Calculated properties

Compound & Space group & Case & Theory & Remark & E_surf [J/m^2] & observed \\
\hline
PtNiSi2 & Pmc21 & (010) surface, 5.8 Å film & r²SCAN & - & 2.14 & - \\
InGa₂SbAs₂ & P3m1 & (112̄0)-oriented surface, 4.3 Å slab & MACE-MPA-0+D3(BJ) (machine-learned potential) & - & 0.60 & - \\
rock-salt zinc(II) oxide & Fm3̄m & (110)-oriented surface, 12.1 Å slab & r²SCAN & - & 1.76 & - \\
Ga₄As₃Sb & Cm & (010)-oriented surface, 8.2 Å slab & PBEsol & - & 0.52 & - \\
tetragonal zirconium oxide & - & (100)-oriented surface, 9.0 Å slab & PBEsol & - & 1.52 & ZrO2 (tetragonal, P42/nmc): mean surface energy 0.9 J/m² (powder, nanostructure, surface enthalpy, nanocrystalline, area from XRD crystallite size, oxide melt solution calorimetry) \\
YPtSb & F-43m & (110) surface, 11.5 Å film & r²SCAN+rVV10 & - & 1.44 & - \\
face-centered cubic lanthanum & - & (001)-oriented surface, 15.3 Å slab & CHGNet 0.3.0 (machine-learned potential) & - & 0.54 & - \\
TaNb4Ru5 & C2/m & (100) surface, 13.2 Å film & PBEsol & - & 2.66 & - \\
GaSc2N3 & P-3m1 & (10-10) surface, 10.9 Å film & PBE & - & 2.57 & - \\
LiMgH₃ & R3c & (112̄0)-oriented surface, 9.9 Å slab & PBE & - & 0.59 & - \\
HfMoP & P-62m & (10-10) surface, 12.0 Å film & PBEsol & doubtful: it includes the strain energy of another functional's geometry & 2.63 & - \\
MoSi₃C₄ & P3m1 & (112̄0)-oriented surface, 6.2 Å slab & PET-MAD-S 1.6 (machine-learned potential) & - & 2.44 & - \\